DFT results

a-SiO2 with F at an areal density of 4.1 × 10¹⁴ cm⁻², etch step (*O)SiF3 + HF(g) + H2O(g) → *OH + H2O(g) + SiF4(g) (HF breaking the last Si-O back bond, with H2O as the proton's relay; once the site has reacted with 1 HF), surface Si with pre-reaction bonds to F of 1.56, 1.57 and 1.57 Å and to O of 1.61 Å, of which the 1.61 Å one breaks, lateral cell area 1.45 nm²
functional: HSE06-D3(BJ)//r²SCAN+rVV10 with a ωB97M-V cluster correction
remark: not checked against measurements; one patch of a glass that a learned potential made; one site of one small amorphous model; the surface is metastable, as it has a lower form
energy change on co-adsorbing the two unreacted molecules (negative means bound): -0.88 eV
reaction energy ΔEr (free reactants → free products): -0.20 eV
adsorbed product complex energy with respect to the isolated reactants: -1.15 eV
energy to remove the two co-adsorbed product molecules to the gas phase: 0.95 eV

adsorbate-free Rh(111), C atom (in CH3Al; bonded to 3 H and Al) of the adsorbed product of the step AlMe2* → AlMe* + Me* (earlier: AlMe3 monomer dissociates at its bond to Me), surface coverage 1.01 nm⁻²
functional: r²SCAN ΔSCF on r²SCAN+rVV10 geometries
remark: its lab check passed, but had no case like this; the product may have lower forms
C 1s BE (vs. EF, one-point calibration to experiment): 283.50 eV

cubic CdTe, Re at the Cd position (ReCd), under the most favourable growth conditions for the dopant, Δμ_Re = 0 eV and Δμ_Cd = -0.79 eV relative to the elemental phases
functional: r²SCAN+rVV10 with HSE06 band edges
remark: not checked against measurements
E_f(q = +3, EF = E_VBM): 2.43 eV
E_f(q = +2, EF = E_VBM): 2.43 eV
E_f(q = +1, EF = E_VBM): 2.74 eV
E_f(q = -1, EF = E_VBM): 5.88 eV
ΔHf (EF = E_VBM + Eg/2): 3.53 eV

In–P bond cleavage in In(OH)2(H2O)-PH2 (a cluster model of InP) by HF in aqueous solution, 1 further explicit water, etchant at 1 M, pathway in which the metal is attacked first by the new group
functional: ωB97M-V/SMD//B3LYP-D4
remark: this method missed its lab check; includes the metal's uptake of water; the metal may hold too few waters
electronic energy change from the isolated reactants to the product complex: -32.7 kJ mol⁻¹

monoclinic ZrO2 (space group P21/c), Ti–O defect pair (Ti_Zr–O_i), charge +2, atom: O with 2 O at 1.46 to 1.48 Å, 1 Ti at 2.22 Å and 1 Zr at 2.69 Å, part of the defect
functional: r²SCAN ΔSCF
remark: such values missed their lab check
initial-state contribution to the O 1s core-level shift relative to the average over O sites in the perfect crystal: 5.81 eV

Ti(CH3)Cl3(ads) → Ti(CH3)Cl2(ads) + Cl(ads) on Al3Ti(110) (Al termination, Ti precoverage 17.9 nm⁻²), slab area 1.4 × 10⁻¹⁴ cm² per cell
functional: RPBE//rev-vdW-DF2
remark: the surface itself rearranges; the program warned about an electronic state; the clean surface was searched harder than the layer
ETS(covered) − ETS(clean), both relative to the gas phase: -4.07 eV

O interstitial near the amorphous HfO2/amorphous InGa3Zn2O8 interface, 0.1 Å deep in a-HfO2 from interface 2, 1 In + 2 O bonded in charge state +2, 2 Ga + 1 In + 1 Zn bonded in charge state -2
functional: HISS
remark: one site in one model; shallow levels aren't counted; the defect moves or rebonds away from this site; its depth differs with its charge
stable charge state at the VBM of amorphous InGa3Zn2O8: 2 e
most stable charge state when EF lies at the CBM of a-InGa3Zn2O8: -2 e

Ir(PF3)4 + H2 abstraction channel of the gas-phase H + IrH(PF3)4 reaction
functional: transition-state theory with Eckart tunneling on ωB97M-V//ωB97X-D3(BJ)
remark: not checked against measurements; strong spin-orbit coupling is left out
decadic logarithm of the reaction rate constant in cm³ per molecule per second at 100 °C in the high-pressure limit: -11.8
decadic logarithm of the reaction rate constant in cm³ per molecule per second at 200 °C in the high-pressure limit: -11.5
decadic logarithm of the reaction rate constant in cm³ per molecule per second at 300 °C in the high-pressure limit: -11.3
decadic logarithm of the reaction rate constant in cm³ per molecule per second at 400 °C in the high-pressure limit: -11.2